Simulation summary

formula & case & theory & remark & result \\
\hline
clean monoclinic ZrO$_{2}$($\bar{1}$11) surface & Si atom (in C3H9OSi; bonded to O and 3 C) of reacted SiMe3(OH) (split into C3H9OSi (on Zr) and H (on O)), surface concentration Γ = 0.75 nm⁻² & HSE06 ΔSCF on r2SCAN+rVV10 geometries & not checked against measurements; other products may be lower & core-level Si 2p3/2 binding-energy shift (relative to Si bonded to O and 3 C in gaseous SiMe3(OH)) -1.07 eV \\
clean (101)-oriented anatase-type TiO$_{2}$ surface & Si atom (bonded to 3 C and Cl) of intact adsorbed SiMe3Cl, surface concentration Γ = 0.86 nm⁻² & PBEsol ΔSCF on r2SCAN+rVV10 geometries & not checked against measurements; at best metastable, as a reacted form is lower & Si 2p3/2 binding energy minus that of Si bonded to 3 C and one Cl in Si(CH3)3Cl gas -0.19 eV \\